{"compound": "Sb8Se5STe6", "space_group": "Cm", "method": "r2SCAN+D3(BJ)", "remark": "doubtful: it includes the strain energy of another functional's geometry", "mixing enthalpy with respect to R3m Sb4Se3Te3 and R3m Sb4S3Te3 [meV/atom]": -0.874}
{"compound": "(001)-oriented filled β-Mn-type Mo3Pd2N surface", "system": "10.2 Å film", "method": "HSE03", "remark": "doubtful: it includes the strain energy of another functional's geometry", "γ_surf [J/m²]": 2.66}
{"compound": "Ba3Sr2CaPd3Ag3", "space_group": "C2, #5", "method": "r2SCAN meta-GGA", "average volume per atom [Å3/atom]": 30.5}
{"compound": "La3Pt2Si4", "space_group": "C2/m, #12", "method": "HSE12s", "average DOS within approximately ±0.4 eV of the Fermi level [states/eV per atom]": 0.469}
{"compound": "CoAgCu", "space_group": "C2/m, #12", "method": "MACE-MPA-0 (machine-learned potential)", "softest optical mode frequency at q = 0 (negative if unstable) [1/cm]": 75.62}
{"compound": "(001)-oriented CaLa2Zn surface", "space_group": "Immm, #71", "system": "18.4 Å film", "method": "HSEsol+SOC", "average DOS within approximately ±0.2 eV of the Fermi level [states/eV per atom]": 1.012}
{"compound": "MnNi2S6", "space_group": "C2/m, #12", "system": "two-dimensional crystal, 2 layers", "method": "r2SCAN meta-GGA", "magnetization M [μ_B/atom]": 0.33}
{"compound": "Nb5Al3", "system": "(101) film, about 11 Å thick", "method": "DFT (PBEsol)", "length of lattice vector a [Å]": 10.35, "unit cell dimension b [Å]": 11.51, "average distance from each atom to its closest neighbor [Å]": 2.660, "thickness d from the bottommost to the topmost atom [Å]": 9.539}
{"compound": "Co2NiCu2", "space_group": "I4mm, #107", "method": "MACE-MPA-0 (machine-learned potential)", "softest optical mode frequency at q = 0 (negative if unstable) [1/cm]": 107.8}
{"compound": "IrNiSi", "space_group": "F-43m, #216", "system": "Ga_Si center, 1 in 8", "method": "HSE06 hybrid DFT", "substitution energy [eV]": 1.68}
{"compound": "(100)-oriented CdHg2S3 surface", "space_group": "Cmc21, #36", "system": "18.6 Å film", "method": "rSCAN", "electron affinity [eV]": 4.36}
{"compound": "HfCl2Br2", "space_group": "P2/c, #13", "system": "Bi_Hf center, 1 in 6", "method": "r2SCAN+D3(BJ)", "total magnetic moment per cell [Bohr magnetons]": 1, "maximum spin magnetic moment on a single atom [Bohr magnetons]": 0.175}